DFT results

According to HSE06, hexagonal barium niobium molybdenum oxide Ba₂NbMoO₆ (P6₃/mmc) has a calculated band gap of 1.2 eV. At the r2SCAN+rVV10 level, triclinic gallium aluminum molybdenum telluride GaAl₂MoTe₆ (P1) shows a density of 5.40 g/cm³, an energy above competing phases of 41 meV/atom and a cohesive energy of 3.55 eV/atom. At the r²SCAN level, rhombohedral intermetallic TiMo₆Co (R3̄m) shows a formation energy of 0.0 eV per atom. At the r²SCAN level, orthorhombic gallium tantalum oxide Ga₂TaO₅ (Pna2₁) shows a formation energy of -2.4 eV per atom. According to r2SCAN+rVV10, orthorhombic AlSbO₃S (Cmcm) has a net magnetic moment of 0.0 μB per atom. According to r²SCAN, rhombohedral intermetallic CrGa (R3̄m) has a net magnetic moment of 0.0 μB per atom. According to r²SCAN, rhombohedral barium calcium technetium oxide BaCaTc₂O₆ (R3) has a volume of 13 Å³ per atom. At the r2SCAN+DMFT at 600 K with a fixed double counting, paramagnetic level, cubic intermetallic Mg₄CoNi (F4̄3m) (double counting: fixed, bands: r2scan, kelvin: 600) shows a paramagnet's gap by DMFT of 0.0 eV, a mass enhancement by DMFT of 1.42, an electronic heat capacity coefficient γ by DMFT, per formula unit of 15.5 mJ/(mol K²), a paramagnet's largest lasting local moment along one axis by DMFT of 0.36 μB and a largest instantaneous local moment along one axis by DMFT of 1.37 μB. At the HSE06+D3 level, Ag4SeS (P21) shows a net magnetic moment of 0.0 μB per atom. According to r²SCAN, tetragonal intermetallic Co₄Pd₆Pt₄Be (I4/mmm) has a net magnetic moment of 0.7 μB per atom. At the r²SCAN level, a tetragonal intermetallic Rh₅BeAl₄(1 1 0) slab (P4/mmm) shows a surface energy of 2.2 J/m². At the r²SCAN level, cubic intermetallic Rh₂FeIn (Fm3̄m) shows a net magnetic moment of 1.1 μB per atom. At the r²SCAN level, orthorhombic magnesium ruthenium oxide Mg₃RuO₅ (Cmc2₁) (remark: the magnetic order is undecided) shows a net magnetic moment of 0.2 μB per atom. According to r2SCAN+U, HgNiTi2O6 (R-3) has a density of 6.66 g/cm³ and an energy above competing phases of 46 meV/atom. According to r²SCAN, the (10-10) surface of RbAl(SeO4)2 (P-3) has a surface energy of 0.5 J/m². At the r2SCAN+rVV10 level, monoclinic AuSiNS (P2₁) shows a volume of 15 Å³ per atom.